With r2SCAN, we obtain for tetragonal Cu₂ZnSnS₄ (I-4) ((001) in-plane biaxial strain of +1%) an E(ε) − E(0) of 0.948 meV/atom and a mean biaxial stress (tension positive) of 0.797 GPa.

With PBEsol, we obtain for SnWO5 (Pm) (-1% biaxial strain in the (001) plane) an E(ε) − E(0) of 2.839 meV/atom and a mean biaxial stress (tension positive) of -2.972 GPa.

Calculations on GeScInSe4 (I-4m2) (+3% biaxial strain in the (001) plane, other dimensions held) with PBEsol yield an E(ε) − E(0) of 18.81 meV/atom and a mean biaxial stress (tension positive) of 4.036 GPa.

Calculations on tetragonal Sr₂AlTaO₆ (P4/mmm) (+1.5% (110) biaxial strain, out-of-plane dimension fixed) with PBEsol yield an E(ε) − E(0) of 6.399 meV/atom and a mean biaxial stress (tension positive) of 5.873 GPa.

Calculations on tetragonal BaSrTi₂O₆ (P4/mmm) (+2.4% (100) biaxial strain, out-of-plane dimension fixed) with PBEsol yield an E(ε) − E(0) of 16.91 meV/atom and a mean biaxial stress (tension positive) of 9.076 GPa.

With SevenNet-l3i5 (machine-learned potential), we obtain for tetragonal YSc₂GaN₄ (I4/mmm) ((100) in-plane biaxial strain of -2%) an E(ε) − E(0) of 13.19 meV/atom and a mean biaxial stress (tension positive) of -9.210 GPa.

Calculations on hexagonal BAs (P6₃/mmc) (+1% (0001) biaxial strain, out-of-plane dimension fixed) with LDA yield an E(ε) − E(0) of 4.945 meV/atom and a mean biaxial stress (tension positive) of 4.532 GPa.

Calculations on BC2N (Pmm2) (-1.5% biaxial strain in the (100) plane) with SevenNet-0+D3(BJ) (machine-learned potential) yield an E(ε) − E(0) of 7.259 meV/atom and a mean biaxial stress (tension positive) of -13.60 GPa.